Computed values

Cr at the coincidence interface of Ru(0001) with Ta-terminated WC-type TaN(0001) (one solute atom per 1.01 nm², matched at 16:13 surface cells, rotated by 13.9°, TaN strained by 2.2% and 2.2%) was studied in DFT (r2SCAN) (remark: not checked against measurements; an idealized interface, with no sites tried inside the TaN), where its segregation energy at the most stable site, relative to a substitutional site in bulk Ru (negative = favorable segregation) equals -0.08 eV.
Within DFT (r2SCAN), Mn at the (20-21)[1-210] symmetric tilt grain boundary in hcp Ru (substituting for Ru 2.2 Å from the boundary plane, one solute atom per 0.72 nm²) (remark: this method missed its lab check) is found to have an energy change on moving the solute from a substitutional site in bulk Ru to the segregation site of -0.12 eV.